Computed values

1. AuNbTiW [P4/nmm]: DFT-r2SCAN shear modulus 46 GPa, Young's modulus 129 GPa